1. the reaction H2* + Cl* → HCl* + H* on Al-terminated Al3Ti(110): r2SCAN+rVV10//rev-vdW-DF2 (remark: the same calculation in rev-vdW-DF2 missed its lab check; DFT didn't follow the whole path) activation barrier from reactants adsorbed at infinite separation 1.31 eV
2. rearranged form of bare β-Ga2O3(010), after replacing 2.9 O per nm² by 2 Cl each, removal of one surface atom as GaCl3(g), 1.37 nm² cell: r2SCAN+rVV10 (remark: not checked against measurements; a rebuilt layer, which a real surface needn't reach; an upper bound) energy required for removal at the least strongly held site found, any ligands being taken from the surface 3.81 eV
3. amorphous InGaZnO₄ with a low mass density of 4.75 g cm⁻³, 13 O atoms (those within 4 Å of the defect) at an O vacancy (charge 0; the missing O was bonded to 3 In; nearest metals In at 1.8 Å, In at 1.9 Å, In at 2.3 Å, Ga at 3.2 Å and Zn at 3.6 Å): DFT (r2SCAN) (remark: not checked against measurements; a learned potential made the glass) mean initial-state chemical shift in O 1s binding energy with respect to the same sites in the defect-free host 0.06 eV
4. rupture of the Si–O bond of the HSQ model compound SiH(OH)₂–OSiH₃ by the combined action of HF and H₃O⁺ in aqueous media, extra explicit H2O: 3, etchant: 1 mol/L, preassociated, mechanism: associative: r2SCAN-D4/SMD//B3LYP-D4 (remark: this method missed its lab check; the change with temperature is unreliable) log10 of the pseudo-first-order Eyring rate constant per bond in s⁻¹ at 80 °C and 1 mol/L preassociated etchant 3.0
5. amorphous Al2O3 with 7.2 OH per nm², O atom (in CH3O3S; bonded to S; accepting an H bond from O; one of 2 alike) of reacted MeSO3H (split into CH3O3S (on Al) and H (on O)), coverage 0.90 per nm²: r2SCAN ΔSCF on r2SCAN+rVV10 geometries (remark: its lab check passed, but had no case like this; one small patch, and a learned potential made the glass; the surface is metastable, as it has a lower form; other products may be lower) EB(O 1s) (adsorbate-free surface E_vac = 0, calibrated to one experimental line) 537.40 eV, O 1s BE shift from the substrate signal 1.37 eV, O 1s initial-state shift vs. the substrate line 0.82 eV, screening component of the substrate-referenced oxygen 1s binding-energy shift 0.55 eV
6. an isolated pair of neutral B and Y atoms, lowest electronic state found, spin-unrestricted: scalar-relativistic r2SCAN net unpaired electron count at an internuclear distance of 0.125 Å 2, net unpaired electron count at an internuclear distance of 0.15 Å 2, net unpaired electron count at an internuclear distance of 0.2 Å 2, net unpaired electron count at an internuclear distance of 0.25 Å 2, net unpaired electron count at an internuclear distance of 0.3 Å 2, net unpaired electron count at an internuclear distance of 0.35 Å 2
7. metathesis reaction IrF₆(g) + SiH₃N(CH₃)₂(g) → Ir(N(CH₃)₂)F₅(g) + SiH₃F(g): r2SCAN-D4//ωB97X-D3(BJ) (remark: not checked against measurements; strong spin-orbit coupling is left out) H(TS) − H(separated reactants) at 298 K on the quartet path -11.9 kJ/mol
8. gas-phase dissociative ionization e⁻ + S(OMe)2 → S(OMe)⁺ + OCH3 + 2 e⁻: ωB97M-V//ωB97X-D3(BJ) (remark: not checked against measurements) thermochemical threshold Eth(0 K) 11.61 eV
9. HfCp2Me2 adsorbed on TiN(111), with a full layer of O in the places of the next N, and H on one O in three, not dissociated, surface concentration 1.08E14 cm-2: r2SCAN+rVV10 (remark: an idealized termination) energy cost of deforming the surface to its adsorbed geometry 0.03 eV, ΔE_def of the adsorbate 0.07 eV, interaction energy of the strained adsorbate and surface in the distortion/interaction analysis -1.10 eV, nonlocal correlation contribution to the adsorption energy (dispersion) -0.62 eV
10. YAl₃N₄ in Cm, monoclinic, Ti(Al) defect, ordered-alloy cell, site 2a, N coordination number 4, mean interatomic distance to these N atoms 1.95 Å: DD-RSH-CAM (remark: this method missed its lab check on levels) zero-phonon energy for hole capture at a centre of charge 0 3.22 eV, structural relaxation energy after a defect of charge 0 captures a hole 0.93 eV, average phonon energy for hole capture in charge state 0 80 meV, lower-bound Huang-Rhys factor for capture of a hole by the defect with charge 0 11.6, classical energy barrier for hole capture by multiphonon emission at charge 0 1.41 eV, vertical emission energy for radiative hole capture by the 0 state 2.29 eV
11. single Pd atom on suspended pristine single-layer 1H-WSe₂, 6% biaxial tension applied, at the relaxed adatom position: r2SCAN+rVV10 (remark: this method missed its lab check) absolute out-of-plane displacement from the sheet mid-plane 2.75 Å
12. isolated neutral Ba–Pb diatomic system, lowest state found, E_int/Vnn, with Vnn the nuclear repulsion energy: scalar-relativistic r2SCAN (remark: not checked against measurements) Coulomb screening factor for atoms 0.4 Å apart 0.0576, Coulomb screening factor for atoms 0.45 Å apart 0.0456, Coulomb screening factor for atoms 0.5 Å apart 0.0369, Coulomb screening factor for atoms 0.6 Å apart 0.0246, Coulomb screening factor for atoms 0.7 Å apart 0.0167, Coulomb screening factor for atoms 0.8 Å apart 0.0118
13. the gas-phase silylation Ru(CH3)Cp(CO)2 + SiH4 → Ru(SiH3)(CH3)(CO)2 + CpH: PBE0-D3(BJ)//ωB97X-D3(BJ) (remark: not checked against measurements; the saddle lies below the separated products; part of the path wasn't followed, so the barrier may be higher) ΔH‡ (298 K, singlet path, vs. separated reactants) 146.2 kJ/mol
14. [Al(HSO₄)(H₂O)₅]2+ (solvent: water), octahedral, singlet, ligand bound by 1 sulfuryl O, protonated at sulfuryl O; ligand, in any protonation state: sulfate: B3LYP-D4/C-PCM with no outer waters bond length from Al to the ligand's sulfuryl O 1.873 Å, shortest Al–Ow bond distance 1.896 Å, maximum Al–O(water) bond length 1.945 Å
15. polar o-Hf₀.₅Zr₀.₅O₂ with 6.25% of the cations replaced by La and 1.56% of the O sites left vacant as compensation, (001) film, -1% epitaxial strain, one Hf₁₅Zr₁₅La₂O₆₃ SQS supercell: r2SCAN+rVV10 (remark: not checked against measurements) one third of the trace of the static dielectric tensor at fixed strain 23.2, clamped out-of-plane dielectric constant of the film (static) 25.6, mean electronic dielectric constant 4.87, εa at fixed strain (static, long axis) 20.3, static dielectric tensor component ε22 at constant strain 23.6, ε33^S (static, polar axis c) 25.6
16. silicon, V(Si)–V(Si) center, total magnetic moment 1 μB for q = +1 and 0 μB for q = 0: DD-r2SCAN (remark: may be a broken-symmetry spin state; such values missed their lab check) Franck–Condon shift dFC in charge state +1, from the geometry of charge state 0 0.06 eV, SHR in charge state +1, from the geometry of charge state 0 4.0, effective phonon energy at charge +1, +1/0 configuration coordinate 15 meV, Franck–Condon shift dFC in charge state 0, from the geometry of charge state +1 0.08 eV, SHR in charge state 0, from the geometry of charge state +1 4.5, effective phonon energy at charge 0, +1/0 configuration coordinate 18 meV